Calculated properties

[PBEsol] Ga3AsSb2 [P3m1], (11-20) surface, 8.5 Å film: surface energy = 0.5 J/m2